DFT results

* cubic GaVF<sub>3</sub> (Pm-3m, cubic), +2% biaxial strain in the (001) plane, other dimensions held: r2SCAN0 calculated band gap 3.02 eV
* rhombohedral holmium oxyfluoride (R-3m, rhombohedral): PBEsol+SOC net magnetic moment 1.29 μB per atom
* hexagonal SnKAs (P6<sub>3</sub>mc, hexagonal), +2% biaxial strain in the (10-10) plane, other dimensions held: DFT-PBEsol mean electron effective mass 0.12 electron masses
* cubic TlRhNbLi (F-43m, cubic): vdW-DF-C09 elastic constant C44 65.11 GPa, Poisson's ratio (Hill average) 0.337, longitudinal speed of sound in a polycrystal 4.512 km/s, transverse speed of sound in a polycrystal 2.236 km/s, elastic Debye temperature 296.5 K